DFT results

Compound  Symmetry  System  Functional  Remark  Result
H-terminated Ge(110) except at the reaction site  -  reaction SbH3(g) → SbH2* + H* (dissociative adsorption) at two bonded surface atoms (bare Ge and bare Ge), cell cross-section 1.36 nm² parallel to the surface  rev-vdW-DF2//r2SCAN+rVV10  not checked against measurements  binding energy before reaction (negative if bound) -0.52 eV; overall reaction energy, from the separated reactants to the product -1.66 eV
the fcc Al(111) / 4 atomic planes of hcp Ru(0001) / fcc Al(111) junction  -  listed from the bottom up, strained by up to 3%, close-packed rows parallel, the two leads aligned  DFT (PBEsol)  the same calculation in r2SCAN missed its lab check; an idealized interface  thermodynamic work of adhesion, Ru/upper Al interface 5.00 J/m^2
(111) face of Si with one Si–H bond per top-layer atom  -  ordered monolayer of the alkyne C6H10 (Si-H* + R-C≡CH → Si-CH=CHR*, R = butyl), molecules packed at 5.21 per nm², 2 to a cell  rev-vdW-DF2  not checked against measurements  average reaction energy per adsorbate (uncoated surface and gas as reference, negative = favourable) -2.06 eV; ΔE_rxn per unit area (vs uncoated surface + gas, negative if exothermic) -10.7 eV/nm²
low-density amorphous InGaZnO4 (5.24 g/cm³)  -  Zn atom (bonded to 5 O at 1.97 to 2.27 Å), defect-free quenched configuration #2  r2SCAN meta-GGA  such values missed their lab check; a learned potential made the glass  QCC C_Q for Zn-67 34.4 MHz; asymmetry parameter of the nuclear quadrupole interaction 0.43
2L WSe2 (R-type, midpoint of the AbA BcB → AbA CaC path)  -  biaxial strain of +4%, stacking sequence read from the bottom up, capital letters denote anions  r2SCAN+rVV10  not checked against measurements  stacking energy relative to AbA BcB 17.11 meV per unit cell; vertical separation between the closest atomic planes of neighboring layers 3.328 Å
the aqueous reaction HF + SiCl3(OH) → HCl + SiFCl2(OH)  -  undissociated molecules at 1 mol/L in pure water, no explicit solvent  ωB97M-V/C-PCM//B3LYP-D4  checked against only a few measurements  reaction Gibbs energy Δ_rG at 25 °C -47.2 kJ mol⁻¹
zinc-blende SiGe  F-43m  vacancy of Si, an ordered alloy, charge -1, spin 3/2, about Td symmetry, nucleus: Ge with 4 Si at 2.40 to 2.41 Å, 4.07 Å from the atom with the most spin, mean of 12 alike  PBEsol on HSE06 geometries  the isotropic part lacks core polarization  isotropic component of the germanium-73 hyperfine tensor -2.63 MHz; ⁷³Ge dipolar hyperfine constant T (A∥ = a_iso + 2T) -0.57 MHz
gaseous IrCl(CO)2⁻  -  doublet, anion of: dicarbonylchloroiridium  ωB97X-D3(BJ)  -  E_ZPE 0.459 eV; lowest harmonic vibrational wavenumber 37 1/cm; highest harmonic frequency 2014 1/cm